Formula & Symmetry & System & Theory & Remark & Result \\
\hline
VRh2Pt & Ama2 & (100) surface, 6.5 Å film & r2SCAN+SOC & doubtful: it includes the strain energy of another functional's geometry & surface energy per unit area 2.3 J m⁻² \\
triclinic Fe4 O11 P2 & P-1, triclinic & - & GGA-PBEsol & not the ground state & calculated bandgap energy 0.0 eV \\